Calculated properties

compound; symmetry; case; experiment; functional; remark; result
rock salt barium monotelluride (110); -; film thickness 12.5 Å; BaTe (cubic, Fm-3m): electron affinity = 1.43 eV (298 K); HSE; -; electron affinity χ 2.37 eV
In3Se2S; Cm; -; -; SevenNet-0+D3(BJ) (machine-learned potential); -; formation energy from the elements -0.53 eV/atom
MnFePt6; Fm-3m; -; -; DFT-LDA; not the ground state; total magnetic moment per atom 1.05 μ_B/atom
Ge4Sn; Imm2; -; -; GGA-PBE; -; density of states within about 0.4 eV of the Fermi energy 0.076 states/eV per atom